compound, symmetry, case, functional, remark, formation energy per atom [eV per atom]
hexagonal Zr₆MnInBi intermetallic, P6̄, -, r2SCAN meta-GGA, -, -0.25
tetragonal Li₂HgSiSe₄, I4̄2m, -, SevenNet-0 (machine-learned potential), -, -0.72
monoclinic hafnium zirconium niobium sulfide Hf₂ZrNbS₈, Pm, "2D sheet, layer number N = 1", HSE06+D3(BJ), doubtful: it includes the strain energy of another functional's geometry, -1.52
HfNb2CN2, I4mm, -, HSE06 hybrid DFT, doubtful: it includes the strain energy of another functional's geometry, -1.20
orthorhombic Mg₂Cd₃Se₂Te₃, Imm2, -, r2SCAN+rVV10, doubtful: it includes the strain energy of another functional's geometry, -0.81
monoclinic Cu₂ZnSiSe₂Te₂, C2, -, DFT (PBEsol), -, -0.25
tetragonal silver gold gallium selenide AgAuGa₂Se₄, I4̄, -, r2SCAN meta-GGA, -, -0.46
orthorhombic InSn intermetallic, Pmmn, -, r2SCAN+SOC, doubtful: it relaxed to a cell whose proportions differ from the given one's by over 8%, 0.12